Simulation summary

compound	space group	method	result	lab value
monoclinic FeSrF5	No. 14	r2SCAN+U	elastic stiffness C11 134 GPa; elastic stiffness C12 36.3 GPa; elastic stiffness C13 33.0 GPa; elastic stiffness C22 113 GPa; elastic stiffness C23 29.1 GPa; elastic stiffness C33 130 GPa	-
monoclinic ZnCu4	No. 12	r2SCAN	average Bader volume per Cu atom 11.8 Å³; average Bader volume per Zn atom 11.8 Å³	-
monoclinic PdRbTe	No. 12	r2SCAN+rVV10	bandwidth of hyperbolic dispersion 1.66 eV; mean imaginary part of the interband dielectric function from 800 to 2500 nm 2.4	-
K3BeH5	I4/mcm	HSE06	calculated E_g (direct) 5.02 eV; calculated band gap including spin-orbit coupling 5.01 eV	-
orthorhombic indium(I) tetrafluoroborate	No. 31	r2SCAN	average Bader charge of In 0.98 e; average Bader charge of B 2.52 e; average Bader charge of F -0.87 e	-
tetragonal GaNi3Ca2As4	No. 115	r2SCAN	plasma energy ħω_p 3.16 eV; v_F,rms 3.80 ×10⁵ m/s; ρ_0 × λ 20.7 ×10⁻¹⁶ Ω m²; smallest principal plasma frequency 2.00 eV; largest principal plasma frequency 3.60 eV; ρλ product along the best axis 16.5 ×10⁻¹⁶ Ω m²	-
orthorhombic VTaSr4O8	No. 65	r2SCAN+U	ΔE to next VB (same spin) 0.14 eV	-
orthorhombic ordered RbI0.75Br0.25	No. 65	r2SCAN + spin-orbit coupling	VB spin splitting 0.00 meV; spin-splitting parameter α of the valence band 0.00 eV Å; conduction-band spin splitting 0.00 meV; k-linear conduction-band spin-splitting coefficient 0.00 eV Å	-
C12H8ClFN4O7	P-1	r2SCAN+rVV10	m_h* along a 3.1 m_e; effective mass of holes at 4° to the ac-plane normal 30 m_e	-
PbZnVO4(OH)	Pnma	r2SCAN	convex hull distance ΔE_hull 0.0 meV per atom; cohesive energy 4.75 eV per atom; density 6.21 g/cc; formation energy with SOC -1.877 eV per atom	density 6.2 g/cm³ (descloizite, specific gravity of mineral)
hexagonal GaZrNi2	No. 194	r2SCAN	3d-projected electron count per Ni site in the occupied bands 8.8; band center ε_3d − E_F of occupied Ni states -2.06 eV; 4d-projected electron count per Zr site in the occupied bands 3.1; band center ε_4d − E_F of occupied Zr states -2.40 eV; 4s-projected electron count per Ga site in the occupied bands 1.2; band center ε_4s − E_F of occupied Ga states -7.23 eV	-
CuZn2	Pnma	r2SCAN	3d-projected electron count per Cu site in the occupied bands 9.8; band center ε_3d − E_F of occupied Cu states -3.41 eV; 3d-projected electron count per Zn site in the occupied bands 10; band center ε_3d − E_F of occupied Zn states -7.86 eV	-
orthorhombic OsBa2RbO5	No. 71	r2SCAN	electron effective mass m* 2.50 m_e	-
NaH2AsO4·H2O	P21/m	r2SCAN+rVV10	elastic stiffness C44 12.8 GPa; elastic stiffness C55 21.5 GPa; elastic stiffness C66 16.7 GPa; elastic stiffness C15 -0.8 GPa; elastic stiffness C25 7.4 GPa; elastic stiffness C35 6.0 GPa	-
triclinic C16H12N3O4Re	No. 2	HSE06	calculated VBM–CBM gap 3.35 eV	-
Ba2SeCl2	P-3m1	r2SCAN+rVV10	electron DOS effective mass 1.5 m_e; N_C (300 K) 4.4e+19 cm^-3; energy separation to the next conduction band 1.41 eV; valence-band hole effective mass 6.4 m_e; valence-band density-of-states effective mass 15 m_e; effective density of states in the valence band at room temperature 1.5e+21 cm^-3	-